When B6P5N (space group P31m) is calculated with DFT-PBE, the crystal density is 3.033 g/cm³, the mean NN distance is 1.804 Å, the unit-cell parameter a is 5.365 Å, the unit-cell edge length c is 5.134 Å and the average distance from B to the nearest atom is 1.728 Å.

When Na8SeS3 (space group Pm-3m) is calculated with DFT-PBEsol, the crystal density is 2.113 g/cm³, the mean NN distance is 2.832 Å, the unit-cell parameter a is 6.560 Å, the average distance d_avg from S to the 8 nearest atoms is 2.827 Å and the average distance d_avg from Se to the 8 nearest atoms is 2.881 Å.

We ran DFT-PBEsol on Si2GeN4 (space group Fd-3m) and found that its crystal density is 4.939 g/cm³, its mean NN distance is 1.880 Å, its unit-cell parameter a is 7.922 Å, its average distance d_avg from Si to the 4 nearest atoms is 1.892 Å and its average distance d_avg from Ge to the 4 nearest atoms is 1.875 Å.

We ran DFT-PBE on Ta2V2C3N (space group Fmm2) and found that its crystal density is 10.29 g/cm³, its mean NN distance is 2.161 Å, its unit-cell parameter a is 5.572 Å, its unit-cell edge length b is 5.899 Å, its unit-cell edge length c is 10.09 Å and its average distance d_avg from N to the 6 nearest atoms is 2.191 Å.

When Al3GaAs4 (space group Pm-3m) is calculated with DFT-PBE, the crystal density is 4.935 g/cm³, the mean NN distance is 2.666 Å, the unit-cell parameter a is 5.331 Å, the average distance d_avg from Al to the 6 nearest atoms is 2.666 Å and the average distance d_avg from Ga to the 6 nearest atoms is 2.666 Å.

When Mg3CdHgSSe4 (space group Pm) is calculated with DFT-PBEsol, the crystal density is 4.623 g/cm³, the mean NN distance is 2.549 Å, the unit-cell parameter a is 7.291 Å, the unit-cell edge length b is 4.226 Å, the unit-cell edge length c is 17.27 Å and the lattice angle β of the conventional cell is 97.91 °.

We ran DFT-PBEsol on In2GaAlSbAs3 (space group Pmm2) and found that its crystal density is 5.210 g/cm³, its mean NN distance is 2.543 Å, its unit-cell parameter a is 4.248 Å, its unit-cell edge length b is 8.454 Å, its unit-cell edge length c is 5.971 Å and its average distance d_avg from Sb to the 4 nearest atoms is 2.692 Å.

We ran PBE+D3(BJ) on H4MgCdO4 (space group C2/m) and found that its crystal density is 3.795 g/cm³, its mean NN distance is 1.218 Å, its unit-cell parameter a is 10.85 Å, its unit-cell edge length b is 3.324 Å, its unit-cell edge length c is 5.874 Å and its lattice angle β of the conventional cell is 122.3 °.

We ran DFT (LDA) on ScInGa2O6 (space group R3) and found that its crystal density is 6.227 g/cm³, its mean NN distance is 1.955 Å, its unit-cell parameter a is 5.175 Å, its unit-cell edge length c is 13.63 Å, its average distance d_avg from In to the 6 nearest atoms is 2.164 Å and its average distance d_avg from Ga to the 6 nearest atoms is 2.002 Å.

We ran DFT-PBEsol on Al5InAs2P4 (space group P1) and found that its crystal density is 3.298 g/cm³, its mean NN distance is 2.395 Å, its unit-cell parameter a is 6.851 Å, its unit-cell edge length b is 6.859 Å, its unit-cell edge length c is 6.863 Å and its average distance d_avg from P to the 4 nearest atoms is 2.399 Å.

When MgZnSi2N4 (space group Pc) is calculated with DFT-PBE, the crystal density is 3.915 g/cm³, the mean NN distance is 1.833 Å, the unit-cell parameter a is 5.054 Å, the unit-cell edge length b is 5.294 Å, the unit-cell edge length c is 8.149 Å and the lattice angle β of the conventional cell is 128.2 °.

We ran DFT-PBEsol on Y4TaSbNb2O16 (space group C2) and found that its crystal density is 6.283 g/cm³, its mean NN distance is 1.967 Å, its unit-cell parameter a is 7.670 Å, its unit-cell edge length b is 10.89 Å, its unit-cell edge length c is 6.968 Å and its lattice angle β of the conventional cell is 92.89 °.

We ran DFT-PBEsol on AgAu3Hg4Te4I4 (space group Pm) and found that its crystal density is 8.046 g/cm³, its mean NN distance is 2.719 Å, its unit-cell parameter a is 10.01 Å, its unit-cell edge length b is 4.847 Å, its unit-cell edge length c is 10.72 Å and its lattice angle β of the conventional cell is 90.35 °.

When LaEuP2O8 (space group I-4m2) is calculated with DFT-PBEsol, the crystal density is 5.069 g/cm³, the mean NN distance is 1.695 Å, the unit-cell parameter a is 7.119 Å, the unit-cell edge length c is 6.215 Å and the average distance d_avg from P to the 4 nearest atoms is 1.551 Å.

When Pb8C6SnGe (space group F-43m) is calculated with DFT-PBE, the crystal density is 8.533 g/cm³, the mean NN distance is 2.443 Å, the unit-cell parameter a is 11.44 Å, the average distance d_avg from Ge to the 4 nearest atoms is 2.652 Å and the average distance d_avg from Sn to the 4 nearest atoms is 2.739 Å.

We ran DFT-PBE on Ba2SrHfTi2O9 (space group P3m1) and found that its crystal density is 6.469 g/cm³, its mean NN distance is 2.150 Å, its unit-cell parameter a is 5.733 Å, its unit-cell edge length c is 7.037 Å, its average distance d_avg from Ba to the 12 nearest atoms is 2.872 Å and its average distance d_avg from Sr to the 12 nearest atoms is 2.865 Å.